First-principles data

HSE06 hybrid DFT predicts that Zn2Rb3KSe4 (No. 8) has an average distance from K to its 8 nearest neighbors of 3.489 Å and an average distance from Rb to its 8 nearest neighbors of 3.535 Å.